[HSE06+D3(BJ)] Zr3S3Se2Te (P3m1): formation energy from the elements = -1.6 eV per atom
[vdW-DF-C09] K4AuCuAs2 (C2/m): formation energy from the elements = -0.5 eV per atom
[r2SCAN+D4] CeH2P2O6 (P-3m1), nanosheet, 1 monolayer: formation energy from the elements = -2.2 eV per atom
[PET-OMat-S (machine-learned potential)] LaBi2Sb2 (Cmcm): formation energy from the elements = -0.4 eV per atom